{"compound": "hydroxylated m-HfO2(-111) surface with terminal OH, bridging OH and H2O coverages of 2.3, 2.3 and 2.3 nm⁻²", "system": "surface Hf atom (bonded to 6 O, and to S of the adsorbate; 2.0 Å below the adsorbate-free surface's top heavy atom) beside intact adsorbed EtSH, surface concentration Γ = 0.76 nm⁻²", "method": "PBEsol ΔSCF on r2SCAN+rVV10 geometries", "remark": "its lab check passed, but had no case like this; less sure for a transition metal in a compound", "ΔBE(Hf 4f7/2) vs. the substrate peak [eV]": 0.18}
{"compound": "a-In–Ga–Zn–O with cation ratio In:Ga:Zn = 5:1:3", "system": "Zn atom (bonded to 4 O; 3.68 Å from the defect) at an O vacancy holding one H (charge -1; as H on metal; the missing O was bonded to 2 In, 1 Ga and 1 Zn; nearest metals Ga at 1.8 Å, In at 2.1 Å, In at 2.2 Å, Zn at 2.2 Å and In at 3.5 Å)", "method": "r2SCAN", "remark": "such values missed their lab check; a learned potential made the glass; it may ionize in a larger cell; metals trap two of the electrons, and in HSE06 such forms are almost never as stable as charge +1", "C_Q (e²qQ/h) of ⁶⁷Zn [MHz]": 16.7, "EFG asymmetry parameter η": 0.65}
{"compound": "diamond-cubic germanium", "space_group": "No. 227", "system": "defect pair of a substitutional aluminum dopant and a substitutional nitrogen dopant, at the measured lattice, charge -1, spin 1/2, about Cs symmetry, nucleus: Ge with 4 Ge at 2.44 to 2.45 Å, 2.45 Å from the atom with the most spin, mean of 2 alike", "method": "PBEsol on HSE06 geometries", "remark": "this charge is never the stable one", "spin density integrated over the atom's Voronoi cell [electrons]": 0.039}
{"compound": "the reaction Ti(CH3CH(CH3)O)4* → Ti(CH3CH(CH3)O)3* + CH3CH(CH3)O* on Si-terminated C54-TiSi2(111) precovered with 2.8 CH3CH(CH3)O per nm²", "system": "1.82 nm² cell", "method": "rev-vdW-DF2", "remark": "this method missed its lab check on clean surfaces' barriers; the surface itself rearranges; the search may have missed a lower arrangement of the layer; it binds differently on the clean surface", "change in transition-state energy from the clean surface, with both energies relative to the gas [eV]": 0.93}
{"compound": "an extra Rh atom in amorphous SrTiO3", "system": "charge +1, mean over cells", "method": "r2SCAN", "remark": "a learned potential made the glass", "Rh Bader charge, initial configuration of migration [e]": 0.50, "initial-state total magnetic moment for migration [Bohr magnetons]": 0.0, "d_min(Rh–X), X = any atom, migration initial state [Å]": 2.03, "host strain energy at the start of the migration path [eV]": 1.39}
{"compound": "nickel disilicide", "space_group": "No. 225", "system": "titanium diffusing by the vacancy mechanism, Ni-site substitutional–vacancy pair, vacancy also on the Ni site", "method": "r2SCAN", "Bader charge on Ti at the saddle point [e]": 1.17, "Ti magnetic moment at the saddle point [Bohr magnetons]": 0, "transition-state relaxation volume [Å³]": 5.9, "d_min(Ti-Si) at the TS [Å]": 2.44, "d_min(Ti-Ni) at the TS [Å]": 2.78}
{"compound": "a 2-atom Co cluster on TiN(111), with a full layer of O in the places of the next N, and H on one O in three", "system": "unreacted with the surface", "method": "r2SCAN+rVV10", "remark": "this method missed its lab check; rests on an intact structure that is metastable against reacting with the surface; an idealized termination", "heaped or upright minus flat-lying energy difference [eV]": 0.15}
{"compound": "monoclinic zirconia", "space_group": "No. 14", "system": "defect pair of a gallium substitutional on zirconium and a titanium substitutional on zirconium, charge 0, spin 1/2, about C1 symmetry, nucleus: Ga with 4 O at 1.90 to 1.99 Å, part of the defect, 2.61 Å from the atom with the most spin", "method": "HSE06", "remark": "a lower, rearranged state exists; the isotropic part lacks core polarization", "Fermi contact term for ⁶⁹Ga [MHz]": -41.0, "b(⁶⁹Ga) (axial hf term, A∥ = a + 2b) [MHz]": 0.54}